First-principles data

Al at the Σ5 (310)[001] symmetric tilt grain boundary in fcc Ir, one solute atom per 0.94 nm² by DFT-PBEsol (remark: the same calculation in r2SCAN missed its lab check) → segregation energy from a substitutional site in bulk Ir (negative if bound) (most stable site) -0.23 eV